Calculated properties

rev-vdW-DF2 run on Mo2 Se1 Te7 W2 (No. 156), shear strain of +3.6% between the [1-100] and [0001] directions finished: calculated E_gap = 0.5 eV